Computed values

Ag4P3Se4 (P-1, #2) by r2SCAN meta-GGA => ⟨V_Bader⟩(Ag) 21.4 Å3, ⟨V_Bader⟩(P) 17.5 Å3, ⟨V_Bader⟩(Se) 29.7 Å3
Au5Ca6P (Immm, #71) by r2SCAN meta-GGA => ⟨V_Bader⟩(Ca) 13.7 Å3, ⟨V_Bader⟩(Au) 32.5 Å3, ⟨V_Bader⟩(P) 33.1 Å3
Br9P2Rb3 (P-3m1, #164) by r2SCAN+rVV10 => ⟨V_Bader⟩(Rb) 28.5 Å3, ⟨V_Bader⟩(P) 14.1 Å3, ⟨V_Bader⟩(Br) 35.3 Å3
Hf2K2MnSe6 (C2/m, #12) by r2SCAN+rVV10 => ⟨V_Bader⟩(K) 21.7 Å3, ⟨V_Bader⟩(Mn) 12.6 Å3, ⟨V_Bader⟩(Hf) 13.2 Å3, ⟨V_Bader⟩(Se) 35.1 Å3